Computed values

| Compound | Method | Remark | Result |
|---|---|---|---|
| ZrNi2Si2/GaN(000-1) contact | r²SCAN with HSE06 band edges | this method failed its lab check | electron barrier 0.35 eV; hole barrier 2.80 eV |
| tetragonal HfSiS(001)/cubic GaAs(100) interface | r²SCAN+rVV10 with HSE06 band edges | this method failed a lab check: a barrier's change between two metals on one substrate | electron barrier 1.39 eV; hole barrier -0.09 eV |
| monoclinic Nb2Se3(10-1)/cubic Cu3NbSe4(110) interface | r²SCAN+rVV10 with HSE06 band edges | this method failed a lab check: a barrier's change between two metals on one substrate | electron barrier 1.62 eV; hole barrier 0.53 eV |
| TaNi2 on AlP(110) | r²SCAN with HSE06 band edges | this method failed its lab check | electron barrier 0.67 eV; hole barrier 1.59 eV |
| Ge with a Ta0.6Si0.4O2.3 overlayer | r²SCAN with hybrid band edges | a learned potential made the glass; this method failed its lab check | electron barrier 2.272 eV; hole barrier 3.49 eV |
| I4/mcm V5Si3(100) on Pa-3 MgSe2(100) | r²SCAN+rVV10 with HSE06 band edges | this method failed a lab check: a barrier's change between two metals on one substrate | electron barrier 0.94 eV; hole barrier 1.73 eV |
| Cmcm HfGe2(021) on C2 BaTi2O5(001) | r²SCAN+rVV10 with HSE06 band edges | this method failed a lab check: a barrier's change between two metals on one substrate | electron barrier 0.46 eV; hole barrier 3.11 eV |
| Cr on H-terminated diamond(111) | r²SCAN with HSE06 band edges | this method failed its lab check | electron barrier 4.65 eV; hole barrier 0.64 eV |
| B1 LaBi(100)/monoclinic Y2GeO5(10-1) interface | r²SCAN+rVV10 with HSE06 band edges | this method failed a lab check: a barrier's change between two metals on one substrate | electron barrier 1.09 eV; hole barrier 4.77 eV |
| 4H-SiC with a Ta0.9La0.1O1.75N0.44 overlayer | r²SCAN with hybrid band edges | a learned potential made the glass; this method failed a lab check: barrier for electrons | electron barrier -0.028 eV |
| orthorhombic VB(010)/t-HfO2(100) interface | r²SCAN+rVV10 with HSE06 band edges | this method failed a lab check: a barrier's change between two metals on one substrate | electron barrier 1.93 eV; hole barrier 4.38 eV |
| Y3Si5 on Si(111), with segregated Pt | r²SCAN with HSE06 band edges | this method failed its lab check | electron barrier 0.13 eV; hole barrier 0.99 eV |